DFT results

- Cd3Zn3S2Se4 (space group #6): Stillinger-Weber (force field) lowest ω_opt(Γ) (< 0 if imaginary) 62.84 cm-1
- LiLa2CuO2S2 (space group #115): SevenNet-l3i5 (machine-learned potential) lowest ω_opt(Γ) (< 0 if imaginary) 65.60 cm-1
- HgBe2SeTe2 (space group #21): MACE-MPA-0 (machine-learned potential) lowest ω_opt(Γ) (< 0 if imaginary) 10.18 cm-1
- B3AlN2As2 (space group #6): GGA-PBEsol lowest ω_opt(Γ) (< 0 if imaginary) -280.8 cm-1
- Pt3Rh2Al (space group #65): GGA-PBEsol lowest ω_opt(Γ) (< 0 if imaginary) 55.94 cm-1
- CO2 (space group #60), 8 GPa: SevenNet-0+D3(BJ) (machine-learned potential) lowest ω_opt(Γ) (< 0 if imaginary) -46.12 cm-1
- Ti3HfC4 (space group #65): GFN1-xTB (tight binding) lowest ω_opt(Γ) (< 0 if imaginary) 154.3 cm-1
- SnNi5 (space group P-62m): PET-OMat-S (machine-learned potential) lowest ω_opt(Γ) (< 0 if imaginary) 115.2 cm-1
- C8H10N2 (space group #14): CHGNet 0.3.0+D3(BJ) (machine-learned potential) lowest ω_opt(Γ) (< 0 if imaginary) 25.10 cm-1
- InAl6Sb7 (space group #146): SevenNet-0+D3(BJ) (machine-learned potential) lowest ω_opt(Γ) (< 0 if imaginary) 55.03 cm-1
- Cu8Al (space group #12): EAM (force field) lowest ω_opt(Γ) (< 0 if imaginary) 108.1 cm-1
- CrNiPd6 (space group #123): MACE-MPA-0 (machine-learned potential) (remark: not the ground state) lowest ω_opt(Γ) (< 0 if imaginary) 64.48 cm-1
- Hg3ZnTe4 (space group #38): PET-MAD-S 1.6 (machine-learned potential) lowest ω_opt(Γ) (< 0 if imaginary) 19.72 cm-1
- CsMg3CdBi3 (space group #25): MACE-MPA-0 (machine-learned potential) lowest ω_opt(Γ) (< 0 if imaginary) 27.82 cm-1
- BaSr2CaMg4Co4Cd8 (space group I4/mmm): MACE-MPA-0 (machine-learned potential) lowest ω_opt(Γ) (< 0 if imaginary) -35.63 cm-1
- Ti6NbAl5 (space group P2/m): MACE-MPA-0 (machine-learned potential) lowest ω_opt(Γ) (< 0 if imaginary) 112.5 cm-1
- CdHg5S5Se (space group #156): r²SCAN lowest ω_opt(Γ) (< 0 if imaginary) 16.18 cm-1
- Sc4AuAg2Al (space group R-3m): PET-OMAD-S (machine-learned potential) lowest ω_opt(Γ) (< 0 if imaginary) 47.03 cm-1
- NbIr3Al2 (space group P4/mmm): SG4 lowest ω_opt(Γ) (< 0 if imaginary) 95.99 cm-1
- RbMgP (space group #129): PET-OMAD-S (machine-learned potential) lowest ω_opt(Γ) (< 0 if imaginary) 72.77 cm-1
- C2Cl16Si6 (space group #2), 4.5 GPa: r²SCAN+D3(BJ) lowest ω_opt(Γ) (< 0 if imaginary) 42.64 cm-1
- Pb2NbIrO6 (space group #225): r²SCAN lowest ω_opt(Γ) (< 0 if imaginary) -138.8 cm-1
- Ge2SeTe, sheet, in-plane strain: +0.75%, biaxial: PET-OMAD-S (machine-learned potential) lowest ω_opt(Γ) (< 0 if imaginary) 64.11 cm-1
- MgIn2 (space group I4/mmm), +4.5% uniaxial strain along [110], other dimensions held: MACE-MPA-0 (machine-learned potential) lowest ω_opt(Γ) (< 0 if imaginary) 32.45 cm-1
- MnFe8Ru3Pd4 (space group P4mm): MACE-MPA-0 (machine-learned potential) lowest ω_opt(Γ) (< 0 if imaginary) 37.21 cm-1
- CaLaGaSn (space group #38): PET-OMat-S (machine-learned potential) lowest ω_opt(Γ) (< 0 if imaginary) 72.83 cm-1
- MgAs4O8 (space group P-1): MACE-MPA-0 (machine-learned potential) lowest ω_opt(Γ) (< 0 if imaginary) -93.83 cm-1
- Sr4AuCd3 (space group #25): GGA-PBEsol (remark: doubtful: it relaxed to a cell whose proportions differ from the given one's by over 8%) lowest ω_opt(Γ) (< 0 if imaginary) 33.08 cm-1
- C4H6Cl10Si4 (space group #2), 8 GPa: HSE06+D3(BJ) lowest ω_opt(Γ) (< 0 if imaginary) 89.12 cm-1
- Zn2HgS2Te (space group #44): Stillinger-Weber (force field) lowest ω_opt(Γ) (< 0 if imaginary) 71.67 cm-1
- CuGaSi2O6 (space group R3): SevenNet-l3i5 (machine-learned potential) lowest ω_opt(Γ) (< 0 if imaginary) 95.59 cm-1
- GdCoGe3 (space group #31): GGA-PBEsol lowest ω_opt(Γ) (< 0 if imaginary) 65.21 cm-1